According to r2SCAN+rVV10, triclinic C5H4N2O3S2 (P-1) has a ⟨V_Bader⟩(C) of 7.3 Å3, a ⟨V_Bader⟩(H) of 2.5 Å3, a ⟨V_Bader⟩(O) of 16.4 Å3, a ⟨V_Bader⟩(N) of 15.9 Å3 and a ⟨V_Bader⟩(S) of 21.5 Å3.